Calculated properties

1. Hf2V3Pt (R-3m), -1.5% uniaxial strain along [0001]: PET-OMAD-S (machine-learned potential) frequency of the lowest Γ-point optical mode (negative values denote imaginary frequencies) 109.2 cm⁻¹